{"formula": "Si", "case": "Co(Si), N↑ − N↓ equivalent to 1 μB at q = 0 and 2 μB at q = -1", "xc": "DFT-HSE06", "remark": "may be a broken-symmetry spin state; such values missed their lab check", "free-to-bound emission linewidth at 0 K (electron capture in charge state 0) [eV]": 0.11, "luminescence band width at 0 K for capture of a hole by the defect with charge -1 [eV]": 0.10}
{"formula": "monoclinic HfO2", "sg": "#14", "case": "C(O), O site with 3 Hf ligands, mean bond length 2.08 Å, net spin moment 1 μB when the charge is +3 and 0 μB when it is +2", "xc": "DFT-r2SCAN", "remark": "it has rearranged away from the named sites; one charge is never the lowest (negative U); the spin is unsure; the host also self-traps holes; such values missed their lab check", "luminescence band width at 0 K for capture of a hole by the defect with charge +2 [eV]": 0.55}
{"formula": "alpha-Al2O3", "case": "S(O), N↑ − N↓ equivalent to 1 μB at q = +5 and 0 μB at q = +4", "xc": "DFT-HSE06", "remark": "it has rearranged away from the named sites; an unsure charge correction; such values missed their lab check", "free-to-bound emission linewidth at 0 K (electron capture in charge state +5) [eV]": 0.63}
{"formula": "4H-SiC", "sg": "#186", "case": "Mo(Si), quasi-cubic Si site, spin moment 1 μB in charge state +1 and 2 μB in charge state 0", "xc": "DFT-r2SCAN", "remark": "such values missed their lab check", "free-to-bound emission linewidth at 0 K (electron capture in charge state +1) [eV]": 0.38, "luminescence band width at 0 K for capture of a hole by the defect with charge 0 [eV]": 0.38}
{"formula": "beta-Si3N4", "sg": "P63/m", "case": "interstitial Pt, net spin 0 μB at charge 0 and 1 μB at charge -1", "xc": "DFT-HSE06", "remark": "one charge is never the lowest (negative U); such values missed their lab check", "luminescence band width at 0 K for capture of a hole by the defect with charge -1 [eV]": 0.60}
{"formula": "α-quartz SiO2", "sg": "#154", "case": "Si(i), N↑ − N↓ equivalent to 1 μB at q = +3 and 0 μB at q = +2", "xc": "DD-r2SCAN", "remark": "one charge is never the lowest (negative U); an unsure charge correction; such values missed their lab check", "free-to-bound emission linewidth at 0 K (electron capture in charge state +3) [eV]": 0.68, "luminescence band width at 0 K for capture of a hole by the defect with charge +2 [eV]": 0.69}
{"formula": "ZnSe", "case": "Ni(Zn), N↑ − N↓ equivalent to 2 μB at q = 0 and 1 μB at q = -1", "xc": "DFT-HSE06", "remark": "such values missed their lab check", "free-to-bound emission linewidth at 0 K (electron capture in charge state 0) [eV]": 0.15, "luminescence band width at 0 K for capture of a hole by the defect with charge -1 [eV]": 0.15}
{"formula": "beta-Ga2O3", "case": "Ag(Ga), Ga site with 6 O ligands, mean bond length 2.00 Å, net spin moment 2 μB when the charge is 0 and 1 μB when it is -1", "xc": "DD-r2SCAN", "remark": "such values missed their lab check", "free-to-bound emission linewidth at 0 K (electron capture in charge state 0) [eV]": 0.54}
{"formula": "InGaZnO4", "sg": "P2/m", "case": "vacancy of O next to a vacancy of Zn, with its cations ordered, on the O site with 2 Ga + 2 Zn neighbours at a mean 1.99 Å, net spin 1 μB at charge +1 and 0 μB at charge 0", "xc": "DD-r2SCAN", "remark": "one charge is never the lowest (negative U); such values missed their lab check", "free-to-bound emission linewidth at 0 K (electron capture in charge state +1) [eV]": 0.52}
{"formula": "zinc-blende Si0.5Ge0.5", "case": "V(Ge), chemically ordered alloy, total spin moment of 0 μ_B in the 0 charge state and 1 μ_B in the -1 charge state", "xc": "DFT-HSE06", "remark": "the same atoms are lower as another defect; the spin is unsure; such values missed their lab check", "free-to-bound emission linewidth at 0 K (electron capture in charge state 0) [eV]": 0.11, "luminescence band width at 0 K for capture of a hole by the defect with charge -1 [eV]": 0.08}
{"formula": "GaN", "case": "H(i)–Li(Ga) center, N↑ − N↓ equivalent to 1 μB at q = 0 and 0 μB at q = -1", "xc": "HISS", "remark": "such values missed their lab check", "free-to-bound emission linewidth at 0 K (electron capture in charge state 0) [eV]": 0.48}
{"formula": "Ge", "case": "vanadium at an interstitial site, N↑ − N↓ equivalent to 3 μB at q = +2 and 4 μB at q = +1", "xc": "DD-r2SCAN", "remark": "such values missed their lab check", "free-to-bound emission linewidth at 0 K (electron capture in charge state +2) [eV]": 0.04, "luminescence band width at 0 K for capture of a hole by the defect with charge +1 [eV]": 0.04}
{"formula": "baddeleyite (ZrO2)", "case": "W(Zr), N↑ − N↓ equivalent to 0 μB at q = +2 and 1 μB at q = +1", "xc": "DD-r2SCAN", "remark": "such values missed their lab check", "free-to-bound emission linewidth at 0 K (electron capture in charge state +2) [eV]": 0.58}
{"formula": "ordered Hf0.5Zr0.5O2", "sg": "#7", "case": "W(Hf), N↑ − N↓ equivalent to 1 μB at q = +1 and 2 μB at q = 0", "xc": "DFT-HSE06", "remark": "such values missed their lab check", "free-to-bound emission linewidth at 0 K (electron capture in charge state +1) [eV]": 0.55}